Computed values

Crystal & Symmetry & Theory & Calculated VBM–CBM gap [eV] & experiment \\
\hline
chalcopyrite ZnSiP2 & I-42d & PBEsol0 & 2.56 & band gap = 2.07 eV (chalcopyrite) \\
SiH3I & Pmn21 & TASK & 5.36 & - \\